{"formula": "bilayer of BiTeCl (Te-Bi-Cl from the bottom) sliding from AbC AcB to AbC BaC stacking", "case": "anion positions in capital letters, lowest atomic plane first", "xc": "HSE06-D3(BJ) on r²SCAN+rVV10 geometries", "remark": "not checked against measurements", "change in the electrostatic potential discontinuity, top-side minus bottom-side vacuum [mV]": 56.8, "switchable vertical polarization in 2D (half the absolute difference in areal dipole density between the two states) [pC/m]": 0.252}
{"formula": "bilayer of BiTeI (Te-Bi-I from the bottom) sliding from AbC AbC to AbC BcA stacking", "case": "anion positions in capital letters, lowest atomic plane first", "xc": "HSE06-D3(BJ) on r²SCAN+rVV10 geometries", "remark": "not checked against measurements", "change in the electrostatic potential discontinuity, top-side minus bottom-side vacuum [mV]": 14.9, "switchable vertical polarization in 2D (half the absolute difference in areal dipole density between the two states) [pC/m]": 0.066}
{"formula": "a bilayer of H-MoSTe (S-Mo-Te from the bottom) sliding from AbA BcB to AbA CaC stacking", "case": "sites lettered from the bottom, anions in capitals", "xc": "optB86b-vdW", "remark": "not checked against measurements; rough, as the gap is nearly or fully closed", "change in the electrostatic potential discontinuity, top-side minus bottom-side vacuum [mV]": 36.1, "switchable vertical polarization in 2D (half the absolute difference in areal dipole density between the two states) [pC/m]": 0.160}
{"formula": "a bilayer of GaSe-type Ga2SSe (S-Ga-Ga-Se from the bottom) on GaSe sliding from AbbA BccB to AbbA CaaC stacking", "case": "sites lettered from the bottom, anions in capitals, strained to a common lattice", "xc": "HSE06-D3(BJ) on r²SCAN+rVV10 geometries", "remark": "not checked against measurements", "change in the electrostatic potential discontinuity, top-side minus bottom-side vacuum [mV]": 12.5, "switchable vertical polarization in 2D (half the absolute difference in areal dipole density between the two states) [pC/m]": 0.055}